Computed values

crystal  symmetry  theory  valence spin splitting [meV]  valence spin splitting coefficient α [eV Å]  conduction spin splitting [meV]  conduction spin splitting coefficient α [eV Å]
K<sub>2</sub>B<sub>4</sub>O<sub>5</sub>(OH)<sub>4</sub>  Pbcn  r2SCAN+SOC  0.00  0.00  0.00  0.00